DFT results

cubic CoCu (Pm-3m) by optB86b-vdW → mean density of states in a window of roughly ±0.2 eV centred on E_F 0.942 states/eV per atom, mean carrier speed at the Fermi energy 3.067 10⁵ m/s, degree of spin polarisation around E_F -70.93 %, max. atomic spin moment m_s 1.400 μ_B